r2SCAN predicts that missing O atom near the interface of an Al2O3 film on Al0.25Ga0.75N(0001) (depth 3.6 Å in a-Al2O3 from interface 1 with the Ga face (0001) of Al0.25Ga0.75N, site with 3 Al neighbours) (remark: one site in one model; a metastable level in HSE06; includes a wider rearrangement of the stack; not converged with the cell's size; the same calculation in HSE06 missed its lab check) has a +1/0 trap level above the Al0.25Ga0.75N valence band edge of 2.57 eV.
HSE06 gives a Ga dangling bond (backed by three N) with added H near the interface of SiO2 on the polar faces of Al0.25Ga0.75N (in the Al0.25Ga0.75N layer, 0.5 Å from its metal-polar (0001) boundary with SiO2 (interface 1)) (remark: one site in one model; a lower structure may be missing; the passivant doesn't stay bonded at the defect; the defect moves or rebonds away from this site; this method missed its lab check) a +2/0 trap level above the Al0.25Ga0.75N valence band edge of 1.99 eV.
TASK predicts that a N3≡Si• dangling bond near the Si3N4/Al0.25Ga0.75N polar-face interfaces (1.0 Å deep in a-Si3N4 on N-face Al0.25Ga0.75N (000-1), interface 2) (remark: one site in one model; the same calculation in HSE06 missed its lab check) has a +1/0 trap level above the Al0.25Ga0.75N valence band edge of 2.84 eV and a 0/-1 trap level above the Al0.25Ga0.75N valence band edge of 3.32 eV.